First-principles data

Within HSE06 hybrid DFT, Si on C's site near the interface of nitrided SiO2 on the polar faces of 4H-SiC (6.4 Å into the 4H-SiC from interface 1, the Si face, (0001), of 4H-SiC against nitrided SiO2, at a site bonded to 4 Si) (remark: one site in one model; one charge is only metastable; this method missed its lab check) is found to have an E_opt(+2 → +1) above EV of 4H-SiC of 0.28 eV, a Franck-Condon relaxation energy in charge state +1 after the vertical transition from +2 of 0.37 eV, an E_opt(+1 → +2) above EV of 4H-SiC of -0.35 eV, a Franck-Condon relaxation energy in charge state +2 after the vertical transition from +1 of 0.26 eV and a 1D configuration coordinate offset ΔQ, charge states +2/+1 of 1.5 amu^½ Å.